Computed values

* cerium tetraboride (CeB4) (No. 127): r²SCAN absorption of a small sphere in water (400 to 700 nm) 16 μm²/μm³, absorption of a small sphere in water (700 to 1350 nm) 6.1 μm²/μm³
* Am5V2O12 (No. 12): r²SCAN+U energy of formation -3.09 eV/atom